1. MoSeTe (P-6m2), bismuth replacing tellurium (Bi_{Te}), site fraction 1/8: PBE+D3(BJ) substitution energy 1.2 eV
2. CoNiPt2 (I4/mmm): DFT (PBEsol) enthalpy of formation -0.1 eV per atom